Calculated properties

## an isolated pair of neutral Sr and Hg atoms, lowest electronic state found, head-on collision, by centre-of-mass energy
scalar-relativistic ωB97M-V results
remark: not checked against measurements
distance of closest approach (at 1 eV): 2.691 Å
distance of closest approach (at 3 eV): 2.331 Å
distance of closest approach (at 10 eV): 1.902 Å
distance of closest approach (at 30 eV): 1.554 Å
distance of closest approach (at 100 eV): 1.229 Å
distance of closest approach (at 300 eV): 0.973 Å

## single gas-phase pair of neutral I and Au atoms, lowest state found, impact parameter b = 0, vs. E_cm
scalar-relativistic LDA results
remark: not checked against measurements
distance of closest approach (at 1 eV): 1.931 Å
distance of closest approach (at 3 eV): 1.866 Å
distance of closest approach (at 10 eV): 1.720 Å
distance of closest approach (at 30 eV): 1.524 Å
distance of closest approach (at 100 eV): 1.268 Å
distance of closest approach (at 300 eV): 1.029 Å

## single gas-phase pair of neutral F and Tc atoms, lowest state found, impact parameter b = 0, vs. E_cm
scalar-relativistic MP2 results
remark: not checked against measurements
distance of closest approach (at 1000 eV): 0.4581 Å

## single gas-phase pair of neutral O and Kr atoms, lowest state found, impact parameter b = 0, vs. E_cm
scalar-relativistic PBE0 results
remark: not checked against measurements
distance of closest approach (at 1 eV): 2.047 Å
distance of closest approach (at 3 eV): 1.482 Å
distance of closest approach (at 10 eV): 1.259 Å
distance of closest approach (at 30 eV): 1.063 Å
distance of closest approach (at 100 eV): 0.844 Å
distance of closest approach (at 300 eV): 0.634 Å